Computed values

monoclinic Hg2PdNpO6 (mercury palladium neptunium oxide) in C2/m by r2SCAN -> valence-band separation E_v1 − E_v2 within the VBM spin channel 0.00 eV
monoclinic Li4PtRhO6 (lithium platinum rhodium oxide) in C2 by r2SCAN -> valence-band hole effective mass at an angle of 6° to a 2.9 mₑ, hole effective mass along the b axis 7.9 mₑ, hole effective mass at 6° from the normal to the ab plane 18 mₑ
Y6Sb3AsSe2 in C2/m by r2SCAN+rVV10 -> 4d-projected electron count per Y site in the occupied bands 2.0, 5s-projected electron count per Sb site in the occupied bands 1.5, centroid of the occupied Sb 5s PDOS (E_F = 0) -9.80 eV, 5p-projected electron count per Sb site in the occupied bands 3.9, centroid of the occupied Sb 5p PDOS (E_F = 0) -2.86 eV, 4s-projected electron count per As site in the occupied bands 1.5
orthorhombic HfNiGe (hafnium nickel germanide) in Pnma by r2SCAN -> elastic shear modulus 94.5 GPa, Young's modulus E 240 GPa, Poisson's coefficient ν 0.27, density 11.3 g/cm3, inverse volume compressibility 172 GPa, universal anisotropy factor A_U 0.14